First-principles data

Crystal  Space group  System  Method  Remark  Surface energy σ [J m⁻²]
ordered Ba0.25Sr0.75HfO3(101) surface  P4/mmm  -  r2SCAN  -  1.40
Sn3Fe2Mn(001) surface  Cmmm  -  r2SCAN  -  1.01
Ga24Nb7Zr(001) surface  P4/mmm  -  r2SCAN  -  1.51
BaZn2O3  Cmcm  (001) surface  r2SCAN  may be polar  2.08
YbAu2In  Fm-3m  (331) surface  r²SCAN+rVV10  -  1.14
MnCoB  Fmmm  (131) surface  r2SCAN  -  2.37
PbHo3N(310) surface  Pm-3m  -  r2SCAN  -  1.14
Pb3CuY5(10-12) surface  P6_3/mcm  -  r²SCAN+rVV10  -  1.23
ordered ZnSe0.2S0.8(120) surface  I-4  -  r2SCAN  -  0.52
BiTa3O9  Pnma  (101) surface  r2SCAN  -  0.90
Al2CdAu7(10-1) surface  P2_1  -  r2SCAN  perhaps lowered by a distortion  0.84
PtAg2S  Cmcm  (110) surface  RPBE  -  0.28
InNi6Si(113) surface  P4/mmm  -  r2SCAN  -  1.85
MoYO3(001) surface  Pnma  -  r²SCAN+U+rVV10  -  1.93
WZrSi(112) surface  Pnma  -  r2SCAN  -  2.50
LuPr7Cs24O24(110) surface  Cm  -  r2SCAN  may be polar  0.31
Ni7Fe5(001) surface  C2/m  -  r2SCAN  -  2.47
Y2Mn2O7  Fd-3m  (331) surface  r2SCAN  may be polar  1.53
InPt2SrGe(102) surface  P4/nmm  -  r2SCAN  -  0.92
famatinite (Cu3SbS4)  -  (102)-oriented surface  r2SCAN  -  0.32
Al2Pd5Si(110) surface  Pbam  -  LDA  -  1.75
Na4Ge2Te5(100) surface  P-1  -  r²SCAN+rVV10  -  0.29
high carnegieite (AlNaSiO4)  -  (110)-oriented surface  r²SCAN+rVV10  -  1.38
Al2SrO4(110) surface  Cmcm  -  r2SCAN  perhaps lowered by a distortion  0.57